Computed values

[rev-vdW-DF2] CH2NH2* → CHNH2* + H* step on the Si-terminated RhSi(011) slab (MnP prototype, axes b < a < c) (remark: not checked against measurements): reaction energy (each species adsorbed separately) = 0.43 eV
[rev-vdW-DF2] the reaction Co(CH2CHCH2)(CO)3* + H* → Co(CO)3* + CH3CHCH2* on Al/Co-terminated CoAl(110) (remark: this method puts whole depositions too far uphill): reaction energy (each species adsorbed separately) = -2.85 eV
[r2SCAN+rVV10] amorphous SiO2 with 4.1 OH per nm², reaction O-H* + MoCl5 → O-MoCl4* + HCl at a full inhibitor layer of (3-aminopropyl)triethoxysilane (bound by APTES + H* → SiC7H18NO2* + C2H6O; 1.4 per nm²), less one molecule per cell,, 1.45 nm² cell (remark: not checked against measurements; one patch of a glass that a learned potential made; the separated products may be too high; the slab has a lower form): reaction energy (from the separated reactants to the separated products) = -0.43 eV
[HSE06-D3(BJ)//r2SCAN+rVV10 with a CCSD(T) cluster correction] 2×1-reconstructed Si(001) with a single atomic layer of Ge at the surface, otherwise H-saturated, reaction SiHCl* → Si* + HCl(g) (elimination from an adsorbed fragment; the group's Cl leaves with one of its own H atoms) bridging neighbouring atoms of two dimers in one row (Ge and Ge), surface supercell of 2.36 nm² (remark: not checked against measurements): reaction energy (to the separated products) = 2.01 eV, reaction energy (to the adsorbed products, before desorption) = 1.86 eV, desorption energy of the gaseous product = 0.15 eV
[RPBE//rev-vdW-DF2] HN(CH3)2* → N(CH3)2* + H* on Mo(110) (remark: not checked against measurements): reaction energy (each species adsorbed separately) = -0.48 eV
[HSE06-D3(BJ)//r2SCAN+rVV10] amorphous Si3N4 with 4.3 NH2 and 4.3 NH per nm², reaction RuCpEt(CO)2 → Ru(C5H5)Et(CO)* + CO (RuCpEt(CO)2 = dicarbonyl(cyclopentadienyl)(ethyl)ruthenium) at a full inhibitor layer of acetic acid (bound by AcOH + NH2* → C2H3O2* + NH3; 4.3 per nm²), less one molecule per cell,, 1.16 nm² cell (remark: not checked against measurements; its edge-sharing tetrahedra may be unusually reactive; one patch of a glass that a learned potential made; the separated products may be too high; the slab has a lower form): reaction energy (from the separated reactants to the separated products) = 1.14 eV
[RPBE//rev-vdW-DF2] step Al(CH3)(ad) + H(ad) → CH4(ad) + Al(ad) on the Ni (111) facet (remark: this method puts whole depositions too far uphill): reaction energy (each species adsorbed separately) = 0.68 eV
[HSE06-D3(BJ)//r2SCAN+rVV10] clean Ge(100) surface in the p(2×2) buckled-dimer reconstruction, etch step (*Ge)2(*GeBr)GeBr → the surface without it + GeBr2(g) (GeBr2 leaving, with its neighbour's Br; once the site has reacted with 1 Br2), cell area 1.28 nm² (remark: r2SCAN+rVV10 missed its lab check on desorption; for the first to leave a perfect terrace): reaction energy (to the separated products) = 4.34 eV
[optB88-vdW//r2SCAN+rVV10] W(110) (clean surface), reaction SiH2I2 → SiH2I* + I* at a full inhibitor layer of (dimethylamino)trimethylsilane (bound by SiMe3(NMe2) → SiC5H14N* + ½ H2; 2.0 per nm²), less one molecule per cell,, supercell area of 1.48 nm² (remark: not checked against measurements; other bonds change too): reaction energy (from the separated reactants to the adsorbed products) = -5.07 eV
[optB88-vdW//rev-vdW-DF2] SiOH(ads) → OH(ads) + Si(ads) on Si-terminated Mo5Si3(110) (remark: not checked against measurements): reaction energy (each species adsorbed separately) = 0.41 eV
[HSE06-D3(BJ)//r2SCAN+rVV10] surface-fluorinated monoclinic HfO2(-111) (F coverage: 18.3 atoms/nm²), etch step *HfF5 + *O + HF(g) + H2O(g) → *HfF5-F + *O-H + H2O(g) (HF splitting its H-F bond over HfF5 and O, with H2O as the proton's relay), cell area 1.31 nm² (remark: not checked against measurements; other bonds change too; the product isn't quite the equation's; the surface is metastable, as it has a lower form): reaction energy (from the separated reactants to the separated products) = 0.27 eV, reaction energy (from the separated reactants to the adsorbed products, before desorption) = -0.49 eV, desorption energy of the gaseous product = 0.76 eV
[r2SCAN+rVV10] clean Si(001)-2x1, reaction SiH3Cl(g) → SiH2Cl* + H* (dissociative adsorption) at neighbouring atoms of two dimers in one row (bare Si and bare Si), surface supercell of 2.36 nm² (remark: not checked against measurements; the path was followed in a higher electronic state): reaction energy (from the separated reactants to the product) = -2.28 eV